DFT results

According to r²SCAN, the CsCl-type IrAl(110) / 4 atomic planes of bcc Ta(110) / CsCl-type IrAl(110) junction (bottom-to-top order, 4:6:4 commensurate interface supercell (surface cells per layer), max. strain 3.1%, layer-to-layer twist of close-packed rows 16°, then 16°) (remark: an idealized interface) has an interlayer spacing (between the lower IrAl and the Ta) of 2.35 Å, a shortest Al-Ta distance (between the lower IrAl and the Ta) of 2.81 Å and a shortest Ir-Ta distance (between the lower IrAl and the Ta) of 2.75 Å. At the r²SCAN level, the bcc Mo(110) / 6 atomic planes of Ta-terminated anti-CdI2-type Ta2N(0001) / bcc Mo(110) junction (listed from the bottom up, matched at 9:8:9 surface cells, strained by up to 2.5%, close-packed rows parallel) (remark: an idealized interface) shows an interlayer spacing (between the lower Mo and the Ta2N) of 2.34 Å, a shortest Mo-N distance (between the lower Mo and the Ta2N) of 3.72 Å and a shortest Mo-Ta distance (between the lower Mo and the Ta2N) of 2.73 Å. According to r²SCAN, the hcp Ru(0001) / Y-terminated CrB-type YSi(010) junction (listed bottom to top, common cell with 16:6 surface unit cells, peak strain 1.4%, successive crystals' close-packed directions rotated 23°) (remark: an idealized interface) has an interlayer spacing (between the lower Ru and the upper YSi) of 2.36 Å, a shortest Ru-Si distance (between the lower Ru and the upper YSi) of 2.37 Å and a shortest Ru-Y distance (between the lower Ru and the upper YSi) of 2.61 Å. At the r²SCAN level, the C49 ZrSi2(001) / 4 atomic planes of hcp Ru(0001) / C49 ZrSi2(001) junction (bottom-to-top order, 4:17:4 commensurate interface supercell (surface cells per layer), max. strain 2.5%, layer-to-layer twist of close-packed rows 10°, then 10°) (remark: an idealized interface) shows an interlayer spacing (between the Ru and the upper ZrSi2) of 2.06 Å, a shortest Ru-Si distance (between the Ru and the upper ZrSi2) of 2.31 Å and a shortest Ru-Zr distance (between the Ru and the upper ZrSi2) of 2.51 Å. According to r²SCAN, the Mo2N (fcc metal with ordered N in half of its octahedral holes)(001) / hcp Ru(0001) junction (listed bottom to top, common cell with 6:17 surface unit cells, peak strain 1.8%, successive crystals' close-packed directions rotated 4°) (remark: an idealized interface) has an interlayer spacing (between the lower Mo2N and the upper Ru) of 2.27 Å, a shortest N-Ru distance (between the lower Mo2N and the upper Ru) of 2.12 Å and a shortest Mo-Ru distance (between the lower Mo2N and the upper Ru) of 2.44 Å. At the r²SCAN level, the fcc Cu(111) / Nb-terminated A15 Nb3Al(001) junction (listed bottom to top, common cell with 15:3 surface unit cells, peak strain 1.7%, successive crystals' close-packed directions rotated 16°) (remark: an idealized interface) shows an interlayer spacing (between the lower Cu and the upper Nb3Al) of 0.77 Å, a shortest Cu-Al distance (between the lower Cu and the upper Nb3Al) of 2.47 Å and a shortest Cu-Nb distance (between the lower Cu and the upper Nb3Al) of 2.52 Å. According to r²SCAN, the fcc Cu(111) / 4 atomic planes of fcc Al(111) / fcc Cu(111) junction (written from the bottom layer up, lattice-matched with 9:7:9 surface cells, strains up to 1%, close-packed rows misoriented by 19° at the lower interface and 19° at the upper, upper lead in the same crystal orientation as the lower) (remark: an idealized interface) has an interlayer spacing (between the Al and the upper Cu) of 2.15 Å and a shortest Al-Cu distance (between the Al and the upper Cu) of 2.37 Å. At the r²SCAN level, the bcc Mo(110)/bcc Mo(110) contact with an hcp Ti(0001) interlayer (4 atomic planes) (bottom-to-top order, commensurate at 15:14:15 surface unit cells, ≤0.9% strain, close-packed directions aligned) (remark: an idealized interface) shows an interlayer spacing (between the lower Mo and the Ti) of 2.28 Å and a shortest Mo-Ti distance (between the lower Mo and the Ti) of 2.65 Å. According to r²SCAN, the Si-terminated fluorite CoSi2(111) / C11b MoSi2(110) junction (layers bottom-up, 4:3 surface cells, max. strain 2.2%, close-packed directions parallel) (remark: an idealized interface; a lower structure may exist) has an interlayer spacing (between the lower CoSi2 and the upper MoSi2) of 1.91 Å, a shortest Si-Si distance (between the lower CoSi2 and the upper MoSi2) of 2.44 Å, a shortest Si-Mo distance (between the lower CoSi2 and the upper MoSi2) of 2.59 Å, a shortest Co-Si distance (between the lower CoSi2 and the upper MoSi2) of 2.30 Å and a shortest Co-Mo distance (between the lower CoSi2 and the upper MoSi2) of 2.85 Å. At the r²SCAN level, the bcc Mo(110) / D022 Al3Ta(112) junction (layers bottom-up, 12:3 surface cells, max. strain 1%, close-packed directions parallel) (remark: an idealized interface) shows an interlayer spacing (between the lower Mo and the upper Al3Ta) of 2.27 Å, a shortest Mo-Al distance (between the lower Mo and the upper Al3Ta) of 2.62 Å and a shortest Mo-Ta distance (between the lower Mo and the upper Al3Ta) of 2.70 Å. At the r2SCAN+rVV10 level, the fcc Ir(111) / one sheet of 2H-TaS2 / fcc Ir(111) junction (listed from the bottom up, matched at 13:9:13 surface cells, strained by up to 1%, each crystal's close-packed rows turned from the last one's by 14° then 14°, the two leads twinned, taking the sheet's zigzag rows) (remark: an idealized interface) shows an interlayer spacing (between the 2H-TaS2 and the upper Ir) of 2.26 Å, a shortest S-Ir distance (between the 2H-TaS2 and the upper Ir) of 2.31 Å and a shortest Ta-Ir distance (between the 2H-TaS2 and the upper Ir) of 3.72 Å. According to r²SCAN, the fcc Cu(111) / D513 Ni2Al3(11-20) junction (listed from the bottom up, matched at 12:2 surface cells, strained by up to 2.8%, close-packed rows parallel) (remark: an idealized interface) has an interlayer spacing (between the lower Cu and the upper Ni2Al3) of 2.07 Å, a shortest Cu-Al distance (between the lower Cu and the upper Ni2Al3) of 2.42 Å and a shortest Cu-Ni distance (between the lower Cu and the upper Ni2Al3) of 2.44 Å. According to r²SCAN, the bcc Mo(110) / Ir2Si-terminated MnP-type IrSi(101) junction (layers bottom-up, 15:4 surface cells, max. strain 2.7%, close-packed directions parallel) (remark: an idealized interface; a lower structure may exist) has an interlayer spacing (between the lower Mo and the upper IrSi) of 2.32 Å, a shortest Mo-Si distance (between the lower Mo and the upper IrSi) of 2.56 Å and a shortest Mo-Ir distance (between the lower Mo and the upper IrSi) of 2.54 Å. According to r²SCAN, an hcp Ru(0001) – FeB-type TiSi(010) heterointerface (listed bottom to top, common cell with 15:3 surface unit cells, peak strain 1.6%, successive crystals' close-packed directions rotated 8°) (remark: an idealized interface) has an interlayer spacing (between the lower Ru and the upper TiSi) of 2.08 Å, a shortest Ru-Si distance (between the lower Ru and the upper TiSi) of 2.32 Å and a shortest Ru-Ti distance (between the lower Ru and the upper TiSi) of 2.34 Å. At the r²SCAN level, the Cu/TaN/Cu trilayer of fcc Cu(111) and Ta-terminated rock-salt TaN(111), 15 atomic planes thick (layers named in order from the bottom, domain matching 13:9:13 in surface cells, strain within 1.5%, close-packed rows offset in azimuth by 14° then 14° relative to the preceding layer, one lead twinned relative to the other) (remark: an idealized interface) shows an interlayer spacing (between the lower Cu and the TaN) of 2.11 Å, a shortest Cu-N distance (between the lower Cu and the TaN) of 3.30 Å and a shortest Cu-Ta distance (between the lower Cu and the TaN) of 2.55 Å. At the r²SCAN level, the hcp Ru(0001) / D513 Ni2Al3(11-20) junction (listed bottom to top, common cell with 11:2 surface unit cells, peak strain 2.3%, successive crystals' close-packed directions rotated 2°) (remark: an idealized interface) shows an interlayer spacing (between the lower Ru and the upper Ni2Al3) of 2.17 Å, a shortest Ru-Al distance (between the lower Ru and the upper Ni2Al3) of 2.52 Å and a shortest Ru-Ni distance (between the lower Ru and the upper Ni2Al3) of 2.49 Å. At the r²SCAN level, the CsCl-type NiAl(110) / Si-terminated fluorite NiSi2(111) junction (listed from the bottom up, matched at 12:11 surface cells, strained by up to 1.8%, each crystal's close-packed rows turned from the last one's by 6°) (remark: an idealized interface) shows an interlayer spacing (between the lower NiAl and the upper NiSi2) of 2.01 Å, a shortest Al-Si distance (between the lower NiAl and the upper NiSi2) of 2.39 Å, a shortest Al-Ni distance (between the lower NiAl and the upper NiSi2) of 2.74 Å, a shortest Ni-Si distance (between the lower NiAl and the upper NiSi2) of 2.19 Å and a shortest Ni-Ni distance (between the lower NiAl and the upper NiSi2) of 2.52 Å. At the r²SCAN level, the fcc Ir(111) / 1 atomic plane of bcc W(110) / fcc Ir(111) junction (layers named in order from the bottom, domain matching 15:14:15 in surface cells, strain within 1.8%, close-packed rows offset in azimuth by 11° then 11° relative to the preceding layer, one lead twinned relative to the other) (remark: an idealized interface; a layer is distorted or partly rebuilt) shows an interlayer spacing (between the W and the upper Ir) of 2.18 Å and a shortest W-Ir distance (between the W and the upper Ir) of 2.67 Å. At the r²SCAN level, the contact between (111)-oriented fcc Cu and (010)-oriented MnP-type PdSi (listed bottom to top, common cell with 24:4 surface unit cells, peak strain 1.4%, successive crystals' close-packed directions rotated 5°) (remark: an idealized interface) shows an interlayer spacing (between the lower Cu and the upper PdSi) of 2.11 Å, a shortest Cu-Si distance (between the lower Cu and the upper PdSi) of 2.25 Å and a shortest Cu-Pd distance (between the lower Cu and the upper PdSi) of 2.47 Å. According to r²SCAN, the MnP-type NiSi(010) / 7 atomic planes of N-terminated rock-salt TiN(111) / bcc W(110) junction (bottom-to-top order, commensurate at 4:15:16 surface unit cells, ≤4.1% strain, close-packed directions aligned) (remark: an idealized interface; a lower structure may exist) has an interlayer spacing (between the lower NiSi and the TiN) of 1.71 Å, a shortest Si-N distance (between the lower NiSi and the TiN) of 1.73 Å, a shortest Si-Ti distance (between the lower NiSi and the TiN) of 2.97 Å, a shortest Ni-N distance (between the lower NiSi and the TiN) of 1.83 Å and a shortest Ni-Ti distance (between the lower NiSi and the TiN) of 2.62 Å. At the r²SCAN level, the hcp Ru(0001) / Pnma Ru2Si(010) junction (listed bottom to top, common cell with 12:2 surface unit cells, peak strain 2.6%, successive crystals' close-packed directions rotated 5°) (remark: an idealized interface) shows an interlayer spacing (between the lower Ru and the upper Ru2Si) of 2.15 Å, a shortest Ru-Si distance (between the lower Ru and the upper Ru2Si) of 2.42 Å and a shortest Ru-Ru distance (between the lower Ru and the upper Ru2Si) of 2.50 Å. According to r²SCAN, the contact between the (0001) faces of hexagonal close-packed osmium and hexagonal close-packed ruthenium (lowest layer listed first, strain within 0.6%, close-packed rows parallel) (remark: an idealized interface) has an interlayer spacing (between the lower Os and the upper Ru) of 2.13 Å and a shortest Os-Ru distance (between the lower Os and the upper Ru) of 2.65 Å. According to r²SCAN, the fcc Cu(111) / Zr-terminated CrB-type ZrSi(010) junction (layers bottom-up, 15:6 surface cells, max. strain 1.5%, close-packed directions parallel) (remark: an idealized interface) has an interlayer spacing (between the lower Cu and the upper ZrSi) of 2.26 Å, a shortest Cu-Si distance (between the lower Cu and the upper ZrSi) of 2.42 Å and a shortest Cu-Zr distance (between the lower Cu and the upper ZrSi) of 2.59 Å. According to r²SCAN, the fcc Ir(111) / D513 Ni2Al3(11-20) junction (listed bottom to top, common cell with 11:2 surface unit cells, peak strain 2.6%, successive crystals' close-packed directions rotated 2°) (remark: an idealized interface) has an interlayer spacing (between the lower Ir and the upper Ni2Al3) of 2.13 Å, a shortest Ir-Al distance (between the lower Ir and the upper Ni2Al3) of 2.48 Å and a shortest Ir-Ni distance (between the lower Ir and the upper Ni2Al3) of 2.49 Å.